Computed values

CsGdMnSe3 in Cmcm was studied in r2SCAN+rVV10, where its Gd quadrupolar coupling constant CQ (absolute value) equals 198 MHz, its Gd NQR frequency ν_NQR (highest line) equals 102 MHz, its Vzz at the Mn nucleus equals -3.39 ×10²¹ V/m², its Mn-site field-gradient asymmetry parameter equals 0.24, its Mn quadrupolar coupling constant CQ (absolute value) equals 27.0 MHz and its Mn NQR frequency ν_NQR (highest line) equals 8.02 MHz.
Within r2SCAN meta-GGA, orthorhombic Cu₂InVSe₄ in Ama2 is found to have a V quadrupolar coupling constant CQ (absolute value) of 1.45 MHz and a V NQR frequency ν_NQR (highest line) of 0.285 MHz.
Within r2SCAN meta-GGA, monoclinic HfZn₂Ga₅ in C2/m is found to have a Zn quadrupolar coupling constant CQ (absolute value) of 17.9 MHz and a Zn NQR frequency ν_NQR (highest line) of 5.18 MHz.
RbCaBr3 in Pnma was studied in r2SCAN+rVV10, where its Ca quadrupolar coupling constant CQ (absolute value) equals 0.265 MHz and its Ca NQR frequency ν_NQR (highest line) equals 0.055 MHz.
tetragonal YNiGa₂Al₄ in P4/mmm was studied in r2SCAN meta-GGA, where its Al quadrupolar coupling constant CQ (absolute value) equals 7.36 MHz and its Al NQR frequency ν_NQR (highest line) equals 2.08 MHz.
trigonal Mg₂NbRh₃ in P3̄m1 was studied in r2SCAN meta-GGA, where its Nb quadrupolar coupling constant CQ (absolute value) equals 17.8 MHz and its Nb NQR frequency ν_NQR (highest line) equals 2.97 MHz.
Within r2SCAN+rVV10, tetragonal BaZrSeS₂ in P4/mmm is found to have a Zr quadrupolar coupling constant CQ (absolute value) of 22.1 MHz, a Zr NQR frequency ν_NQR (highest line) of 6.62 MHz, a Vzz at the Se nucleus of 3.24 ×10²¹ V/m², a Se-site field-gradient asymmetry parameter of 0.00, a Vzz at the S nucleus of -0.95 ×10²¹ V/m² and a S-site field-gradient asymmetry parameter of 0.77.
La3Ni3Bi in P63/m was studied in r2SCAN meta-GGA, where its Ni quadrupolar coupling constant CQ (absolute value) equals 11.3 MHz, its Ni NQR frequency ν_NQR (highest line) equals 5.85 MHz, its Vzz at the Bi nucleus equals -10.8 ×10²¹ V/m², its Bi-site field-gradient asymmetry parameter equals 0.00, its Bi quadrupolar coupling constant CQ (absolute value) equals 110 MHz and its Bi NQR frequency ν_NQR (highest line) equals 18.4 MHz.
MoCrAl2B2 in Amm2 was studied in r2SCAN meta-GGA, where its Cr quadrupolar coupling constant CQ (absolute value) equals 7.32 MHz and its Cr NQR frequency ν_NQR (highest line) equals 3.66 MHz.
Within r2SCAN meta-GGA, tetragonal BaRuAsF in P4/nmm is found to have a Ru quadrupolar coupling constant CQ (absolute value) of 35.4 MHz, a Ru NQR frequency ν_NQR (highest line) of 10.6 MHz, a Vzz at the As nucleus of -5.37 ×10²¹ V/m², an As-site field-gradient asymmetry parameter of 0.00, an As quadrupolar coupling constant CQ (absolute value) of 40.4 MHz and an As NQR frequency ν_NQR (highest line) of 20.2 MHz.
orthorhombic CsNpTaO₆ in Imma was studied in r2SCAN+U, where its Ta quadrupolar coupling constant CQ (absolute value) equals 1600 MHz and its Ta NQR frequency ν_NQR (highest line) equals 343 MHz.
Within r2SCAN meta-GGA, cubic Y₅Ru₃Ga₂ in I2₁3 is found to have a Ga quadrupolar coupling constant CQ (absolute value) of 39.0 MHz and a Ga NQR frequency ν_NQR (highest line) of 19.5 MHz.